First-principles data

Calculations on Pt₆InSb [#123] with r²SCAN yield an energy of formation of -0.3 eV/atom.
Calculations on NbW₆Al [#123] (+0.8% biaxial strain in the (001) plane) with TM yield a density of states within about 0.2 eV of the Fermi level of 0.757 states/eV per atom.
Calculations on NiS₂ [#186] with r²SCAN yield a density of states within about 0.2 eV of the Fermi level of 0.314 states/eV per atom.
With PBEsol, we obtain for Ni₅Au₃ [#65] a density of states within about 0.2 eV of the Fermi level of 1.566 states/eV per atom, a spin polarisation near the Fermi level of -71.46 % and a largest spin moment on one atom of 0.467 μB.